Computed values

compound  symmetry  case  theory  result
Nb6PtPd  P4/mmm  +1% biaxial strain in the (110) plane  DFT-PBE  density of states within about 0.2 eV of the Fermi energy 1.038 states/eV per atom; energy relative to the unstrained structure 2.548 meV/atom; average in-plane stress (tensile positive) 2.660 GPa
FeNi4  C2/m  -0.8% uniaxial strain along [100]  DFT-PBE  density of states within about 0.2 eV of the Fermi energy 1.257 states/eV per atom; DOS spin polarization near EF -73.62 %; highest spin moment of any atom 2.699 μ_B; energy relative to the unstrained structure 0.712 meV/atom; stress along the uniaxial loading direction (positive for tension) -2.391 GPa
NbCo2Al  P4/mmm  -  BLYP  density of states within about 0.2 eV of the Fermi energy 0.750 states/eV per atom; average electron speed at the Fermi level 3.799 10⁵ m/s
RuCo6Ni  Pm  -  DFT-PBE  density of states within about 0.2 eV of the Fermi energy 1.321 states/eV per atom; DOS spin polarization near EF -37.60 %; highest spin moment of any atom 1.717 μ_B
HfTaSe4  -  two-dimensional crystal  DFT-PBEsol  density of states within about 0.2 eV of the Fermi energy 0.370 states/eV per atom
Ga2AsSb  P-4m2  at 2 GPa  WC  density of states within about 0.2 eV of the Fermi energy 0.388 states/eV per atom
C15 YIr2  Fd-3m  -1% biaxial strain in the (001) plane  DFT-PBE  density of states within about 0.2 eV of the Fermi energy 0.596 states/eV per atom
BaLaTi2O6  Fm-3m  +2.25% shear strain between [001] and [110]  DFT-PBE  density of states within about 0.2 eV of the Fermi energy 0.245 states/eV per atom